- Ga2AlBP4 (P3m1, no. 156), V(Ga)^0 center (site 1 of 2), 32-atom host supercell: DFT (LDA) largest single-site spin moment (m_max) 0.655 Bohr magnetons